First-principles data

1. pair of neutral Al and Rb atoms in vacuum, CM-frame energies, classical scattering off the repulsive wall of the lowest electronic state found: scalar-relativistic Hartree-Fock (remark: not checked against measurements) momentum-transfer cross section (at 100 eV) 3.99 Å², momentum-transfer cross section (at 300 eV) 2.14 Å², momentum-transfer cross section (at 1000 eV) 1.02 Å², momentum-transfer cross section (at 3000 eV) 0.467 Å²
2. an isolated pair of neutral Si and I atoms, lowest electronic state found, classical scattering by the repulsive part of the potential, by centre-of-mass energy: scalar-relativistic CCSD(T) (remark: not checked against measurements) momentum-transfer cross section (at 100 eV) 4.40 Å², momentum-transfer cross section (at 300 eV) 2.53 Å², momentum-transfer cross section (at 1000 eV) 1.28 Å²
3. an isolated pair of neutral C and Pd atoms, lowest electronic state found, classical scattering by the repulsive part of the potential, by centre-of-mass energy: scalar-relativistic PBE0 (remark: not checked against measurements) momentum-transfer cross section (at 100 eV) 2.32 Å², momentum-transfer cross section (at 300 eV) 1.44 Å², momentum-transfer cross section (at 1000 eV) 0.707 Å², momentum-transfer cross section (at 3000 eV) 0.310 Å²
4. an isolated pair of neutral Be and Sn atoms, lowest electronic state found, classical scattering by the repulsive part of the potential, by centre-of-mass energy: scalar-relativistic LDA (remark: not checked against measurements) momentum-transfer cross section (at 100 eV) 2.45 Å², momentum-transfer cross section (at 300 eV) 1.34 Å², momentum-transfer cross section (at 1000 eV) 0.588 Å², momentum-transfer cross section (at 3000 eV) 0.244 Å²
5. pair of neutral Rb and W atoms in vacuum, CM-frame energies, classical scattering off the repulsive wall of the lowest electronic state found: scalar-relativistic MP2 (remark: not checked against measurements; less sure, as one determinant describes the pair poorly) momentum-transfer cross section (at 100 eV) 5.07 Å², momentum-transfer cross section (at 300 eV) 3.24 Å², momentum-transfer cross section (at 1000 eV) 1.82 Å²
6. single gas-phase pair of neutral Mo atoms, CM-frame energies, classical scattering off the repulsive wall of the lowest electronic state found: scalar-relativistic CCSD(T) (remark: not checked against measurements; less sure, as one determinant describes the pair poorly) momentum-transfer cross section (at 100 eV) 4.34 Å², momentum-transfer cross section (at 300 eV) 2.96 Å², momentum-transfer cross section (at 1000 eV) 1.74 Å², momentum-transfer cross section (at 3000 eV) 0.918 Å²
7. an isolated pair of neutral Mg and As atoms, lowest electronic state found, classical scattering by the repulsive part of the potential, by centre-of-mass energy: scalar-relativistic r2SCAN (remark: not checked against measurements) momentum-transfer cross section (at 100 eV) 3.07 Å², momentum-transfer cross section (at 300 eV) 1.78 Å², momentum-transfer cross section (at 1000 eV) 0.884 Å², momentum-transfer cross section (at 3000 eV) 0.404 Å²
8. pair of neutral Tc and Au atoms in vacuum, CM-frame energies, classical scattering off the repulsive wall of the lowest electronic state found: scalar-relativistic LDA (remark: not checked against measurements) momentum-transfer cross section (at 100 eV) 5.11 Å², momentum-transfer cross section (at 300 eV) 3.40 Å², momentum-transfer cross section (at 1000 eV) 2.02 Å², momentum-transfer cross section (at 3000 eV) 1.14 Å²